Formula, Symmetry, System, Functional, Result
ZnSnN2, F-43m, -, PET-OMat-S+D3(BJ) (machine-learned potential), bulk modulus B0 131 GPa
GeSi3, #160, (0001)-plane biaxial strain: +1.5%, hybrid DFT (HSE06), calculated bandgap energy 1.08 eV